{"formula": "CaRuCuSi₂", "sg": "I4̄m2, No. 119", "case": "biaxial ε∥ = -1%, (001) plane", "xc": "PBEsol", "N(E) within ~0.2 eV of EF [states/eV per atom]": 0.546, "average in-plane stress (tensile positive) [GPa]": -1.526}